Computed values

Q: What does r²SCAN give for Co₄FeRu₃ [Im3̄m]?
A: The density ρ is 9.685 g/cc, the average distance from each atom to its closest neighbor is 2.549 angstrom, the lattice parameter a is 5.886 angstrom and the average of the 8 shortest interatomic distances from the Ru site is 2.549 angstrom.

Q: What does GGA-PBEsol give for Sr₂RuCuSi₂ [P4̄m2]?
A: The density ρ is 4.757 g/cc, the average distance from each atom to its closest neighbor is 2.631 angstrom, the lattice parameter a is 3.946 angstrom, the unit-cell edge length c is 8.881 angstrom and the average of the 4 shortest interatomic distances from the Cu site is 2.372 angstrom.

Q: What does r²SCAN give for WNi2Pt2 [C2/m]?
A: The density ρ is 17.14 g/cc, the average distance from each atom to its closest neighbor is 2.591 angstrom, the lattice parameter a is 8.322 angstrom, the b-axis length is 3.726 angstrom, the unit-cell edge length c is 5.991 angstrom and the cell angle beta (conventional cell) is 133.8 °.

Task: estimate the r²SCAN result for NiCuAl [Imm2].
Answer: density ρ 7.024 g/cc, average distance from each atom to its closest neighbor 2.484 angstrom, lattice parameter a 2.700 angstrom, b-axis length 3.275 angstrom, unit-cell edge length c 7.978 angstrom and average of the 12 shortest interatomic distances from the Ni site 2.559 angstrom

Task: estimate the r²SCAN result for Mg₂Zn₂S₃Se [R3m].
Answer: density ρ 3.361 g/cc, average distance from each atom to its closest neighbor 2.398 angstrom, lattice parameter a 3.955 angstrom, unit-cell edge length c 38.79 angstrom and average of the 4 shortest interatomic distances from the Mg site 2.437 angstrom

Task: estimate the r²SCAN result for ZrTiO₄ [Pc].
Answer: density ρ 5.129 g/cc, average distance from each atom to its closest neighbor 1.912 angstrom, lattice parameter a 4.966 angstrom, b-axis length 4.959 angstrom, unit-cell edge length c 5.370 angstrom and cell angle beta (conventional cell) 96.11 °
In experiments on ZrTiO4 (orthorhombic, Pbcn), the density is 5.15 g/cm³ (theoretical density from unit cell).

Q: What does r²SCAN give for HfTiBS [P3̄m1]?
A: The density ρ is 7.654 g/cc, the average distance from each atom to its closest neighbor is 2.371 angstrom, the lattice parameter a is 3.390 angstrom, the unit-cell edge length c is 11.74 angstrom and the average of the 6 shortest interatomic distances from the B site is 2.309 angstrom.

Task: estimate the GGA-PBEsol result for Ca₃As₂ [P3̄m1].
Answer: density ρ 3.317 g/cc, average distance from each atom to its closest neighbor 2.936 angstrom, lattice parameter a 4.835 angstrom, unit-cell edge length c 6.677 angstrom and average of the 8 shortest interatomic distances from the As site 3.098 angstrom
In experiments on Ca3As2 (phase not stated), the density is 3.031 g/cm³ (298 K).

Task: estimate the r²SCAN result for AlGa₃N₃As [Cm].
Answer: density ρ 5.370 g/cc, average distance from each atom to its closest neighbor 2.000 angstrom, lattice parameter a 12.54 angstrom, b-axis length 3.353 angstrom, unit-cell edge length c 5.874 angstrom and cell angle beta (conventional cell) 117.8 °

Q: What does r²SCAN give for B₂AsP [P3m1] (superlattice, 4/4 stacking)?
A: The density ρ is 4.180 g/cc, the average distance from each atom to its closest neighbor is 2.002 angstrom, the lattice parameter a is 3.280 angstrom, the unit-cell edge length c is 21.75 angstrom, the avg. distance from P to its 4 NNs is 1.997 angstrom and the avg. distance from As to its 4 NNs is 2.041 angstrom.

Task: estimate the HSE result for RbKSe [P4/nmm].
Answer: density ρ 2.982 g/cc, average distance from each atom to its closest neighbor 3.304 angstrom, lattice parameter a 5.163 angstrom, unit-cell edge length c 8.504 angstrom and average of the 4 shortest interatomic distances from the K site 3.265 angstrom

Q: What does HSE give for MgCd2Zn2Se5 [I-4m2]?
A: The density ρ is 4.938 g/cc, the average distance from each atom to its closest neighbor is 2.546 angstrom, the lattice parameter a is 4.179 angstrom, the unit-cell edge length c is 29.83 angstrom and the average of the 4 shortest interatomic distances from the Cd site is 2.642 angstrom.

Task: estimate the r²SCAN result for La4P3Se [I4/mmm].
Answer: density ρ 5.393 g/cc, average distance from each atom to its closest neighbor 3.007 angstrom, lattice parameter a 6.074 angstrom, unit-cell edge length c 12.14 angstrom and average of the 6 shortest interatomic distances from the La site 3.037 angstrom

Task: estimate the r²SCAN result for SrSc₂HfO₆ [R3̄].
Answer: density ρ 4.970 g/cc, average distance from each atom to its closest neighbor 2.110 angstrom, lattice parameter a 5.460 angstrom, unit-cell edge length c 17.55 angstrom and average of the 6 shortest interatomic distances from the Sr site 2.553 angstrom

Task: estimate the GGA-PBEsol result for HgP2 [C2/m].
Answer: density ρ 7.041 g/cc, average distance from each atom to its closest neighbor 2.458 angstrom, lattice parameter a 3.119 angstrom, b-axis length 5.164 angstrom, cell angle beta (conventional cell) 100.3 ° and mean radius of the first coordination shell around the phosphorus site 2.179 angstrom

Q: What does GGA-PBEsol give for Ac₃LuO₆ [Cm]?
A: The density ρ is 9.408 g/cc, the average distance from each atom to its closest neighbor is 2.324 angstrom, the lattice parameter a is 13.81 angstrom, the b-axis length is 4.054 angstrom, the unit-cell edge length c is 6.688 angstrom and the cell angle beta (conventional cell) is 116.2 °.